r²SCAN predicts that a neutral In antisite on the Y site (In_Y) (next to 6 In, 3 Pd and 5 Rh) in In2PdRh3Y2 (space group P3m1) (32-atom host supercell, chemical potentials taken from the elemental phases) has a ΔE_f of 1.43 eV.

SevenNet-l3i5 (machine-learned potential) gives a neutral Ir vacancy (V_Ir) in AlIrFeNb (space group F-43m) (32-atom host supercell, chemical potentials taken from the elemental phases) a ΔE_f of 2.46 eV.

LDA predicts that a neutral Cu interstitial defect (Cu_i) in HgCd7S7Se (space group R3m) (48-atom host supercell, chemical potentials taken from the elemental phases) (remark: doubtful: it includes the strain energy of another functional's geometry) has a ΔE_f of 1.24 eV.

HSE gives a neutral Sn vacancy (V_Sn) (site 1 of 4) in Sn4Ge4SeTe7 (space group P1) (32-atom host supercell, chemical potentials taken from the elemental phases) (remark: doubtful: it includes the strain energy of another functional's geometry) a ΔE_f of 0.87 eV.

PET-OMat-S (machine-learned potential) predicts that a neutral Pt vacancy (site 2 of 4) in Ta2Pt9In (space group P4/mmm) (24-atom cell, from the pure elements) has a ΔE_f of 2.05 eV.

SG4 gives a neutral Si vacancy (V_Si) (site 1 of 8) in Sn3Ge3Si8 (space group P1) (42-atom host supercell, chemical potentials taken from the elemental phases) (remark: doubtful: it includes the strain energy of another functional's geometry) a ΔE_f of 2.89 eV.

HSE predicts that a neutral Ir antisite on the vanadium site (Ir_V) in Ir3VY2 (space group R-3m) (24-atom host supercell, chemical potentials taken from the elemental phases) (remark: doubtful: it includes the strain energy of another functional's geometry) has a ΔE_f of 0.85 eV.

r²SCAN predicts that a neutral Te vacancy (next to 2 Ba and 3 La) in BaLaAuTe3 (space group P21/m) (24-atom cell, from the pure elements) (remark: doubtful: it includes the strain energy of another functional's geometry) has a ΔE_f of 4.02 eV.

HSE gives a neutral Co vacancy (V_Co) in GaCoFeTi (space group F-43m) (32-atom host supercell, chemical potentials taken from the elemental phases) (remark: doubtful: it includes the strain energy of another functional's geometry) a ΔE_f of 2.95 eV.

HSE gives a neutral Tl vacancy in TlBi2Cl7 (space group P-1) (40-atom cell, from the pure elements) (remark: doubtful: it includes the strain energy of another functional's geometry) a ΔE_f of 3.23 eV.

BEEF-vdW gives a neutral Pd vacancy (V_Pd) in SnPdZr (space group P63/mmc) (36-atom host supercell, chemical potentials taken from the elemental phases) (remark: doubtful: it includes the strain energy of another functional's geometry) a ΔE_f of 1.51 eV.

r²SCAN gives a neutral P vacancy (next to 4 Ga) in Ga3AlP3Sb (space group R3m) (32-atom cell, from the pure elements) (remark: doubtful) a ΔE_f of 2.44 eV.